Computed values

Ag2 Cd1 O4 (I41/a) / r2SCAN / polaronic electron mass: 2.9 m0
ordered Hf0.75Ti0.25S2 (R-3m) / r2SCAN+rVV10 and r2SCAN / polaronic electron mass: 1.1 m0
Hf1 In3 Se8 Y3 (R-3m) / r2SCAN+rVV10 and r2SCAN / polaronic electron mass: 0.79 m0
Ba2 Bi2 O2 S3 (C2/m) / r2SCAN+rVV10 and r2SCAN / polaronic electron mass: 1.0 m0
TeO2 (P-1) / r2SCAN / polaronic electron mass: 1.5 m0 / polaron effective mass m_p* (holes): 11 m0
neodymium oxyfluoride (Pnma) / r2SCAN / polaronic electron mass: 3.9 m0
chalcopyrite zinc tin nitride (I-42d) / r2SCAN / polaronic electron mass: 0.069 m0
As1 La3 S6 (Cmc21) / r2SCAN+rVV10 and r2SCAN / polaronic electron mass: 2.6 m0
O8 Sr3 Ta2 (C2/c) / r2SCAN / polaronic electron mass: 9.7 m0
Hf3 N2 O3 (Cmcm) / r2SCAN / polaronic electron mass: 2.5 m0
Al1 Fe1 Ir1 Zr1 (F-43m) / r2SCAN / polaronic electron mass: 0.53 m0
P6 S18 Zn4 (C2/m) / r2SCAN+rVV10 and r2SCAN / polaronic electron mass: 3.3 m0
O5 Pb2 W1 (C2/m) / r2SCAN / polaronic electron mass: 3.1 m0
Ge1 K1 S4 Y1 (P21) / r2SCAN+rVV10 and r2SCAN / polaronic electron mass: 3.6 m0 / polaron effective mass m_p* (holes): 2.0 m0
wolframite-type ScNbO4 (P2/c) / r2SCAN / polaronic electron mass: 5.1 m0
Br5 K1 Pb2 (I4/mcm) / r2SCAN+rVV10 and r2SCAN / polaronic electron mass: 1.9 m0
O9 Sb2 Si3 (P63/m) / r2SCAN+rVV10 and r2SCAN / polaronic electron mass: 4.5 m0
Mg1 O6 Pt3 (Cmmm) / r2SCAN / polaronic electron mass: 2.3 m0 / polaron effective mass m_p* (holes): 1.1 m0
SrBiO2Br (Cmcm) / r2SCAN / polaronic electron mass: 1.5 m0
lanthanum zirconate pyrochlore / r2SCAN / polaronic electron mass: 2.8 m0
thallous oxide (R-3m) / r2SCAN+rVV10 and r2SCAN / polaronic electron mass: 0.19 m0
Al2 O9 Sr3 W1 (P-3m1) / r2SCAN / polaronic electron mass: 3.3 m0 / polaron effective mass m_p* (holes): 4.1 m0
Mo1 Nb2 O8 (P1) / r2SCAN / polaronic electron mass: 2.6 m0
Ba3P6O6N8 (P-3) / r2SCAN / polaronic electron mass: 2.7 m0
Ca1 O8 Sn1 V2 (C2/m) / r2SCAN / polaronic electron mass: 11 m0
Ba1 O3 Pd1 Sr1 (Imm2) / r2SCAN / polaronic electron mass: 1.2 m0
Ce2 N2 Se1 (P-3m1) / r2SCAN / polaronic electron mass: 6.1 m0
SrBi2Ta2O9 (Cmc21) / r2SCAN+rVV10 and r2SCAN / polaronic electron mass: 2.7 m0
Bi1 I1 O2 Sr1 (Cmcm) / r2SCAN / polaronic electron mass: 1.1 m0 / polaron effective mass m_p* (holes): 7.6 m0
Cu6 La4 Mg1 S10 (P-1) / r2SCAN / polaronic electron mass: 1.3 m0 / polaron effective mass m_p* (holes): 1.6 m0
Sr2TmTaO6 (P21/c) / r2SCAN / polaronic electron mass: 1.7 m0
lead fluoride sulfate (C2/c) / r2SCAN / polaronic electron mass: 3.0 m0